First-principles data

With r²SCAN+rVV10, we obtain for the (22-1) surface of ZnBe2Te3 [Cc] a surface energy γ of 0.68 J m-2.
With r²SCAN, we obtain for chalcopyrite ZnGeSb2 (101) a surface energy γ of 0.62 J m-2.
With r²SCAN+rVV10, we obtain for the (110) surface of CoPS [P213] (no spin) a surface energy γ of 2.02 J m-2.
Calculations on β-VAgO3 (40-1) [#8] with r²SCAN (remark: may be polar) yield a surface energy γ of 0.46 J m-2.
Calculations on Sc2TeSe (01-18) [#160] with r²SCAN yield a surface energy γ of 0.74 J m-2.
With r²SCAN, we obtain for Al4As3P (311) [#215] a surface energy γ of 1.18 J m-2.
With r²SCAN, we obtain for MoW4O12 (310) [#139] a surface energy γ of 1.01 J m-2.
With r²SCAN+rVV10, we obtain for the (30-34) surface of BI3 [P63/m] a surface energy γ of 0.12 J m-2.
With r²SCAN, we obtain for PtSmGe2 (001) [#71] a surface energy γ of 1.20 J m-2.
With r²SCAN, we obtain for the (121) surface of CuCrSnSe4 [Imma] a surface energy γ of 0.52 J m-2.
With r²SCAN+rVV10, we obtain for the (114) surface of chalcopyrite CdSnP2 [I-42d] a surface energy γ of 0.93 J m-2.
Calculations on Ga6Fe6Sc (101) [#71] with r²SCAN yield a surface energy γ of 1.72 J m-2.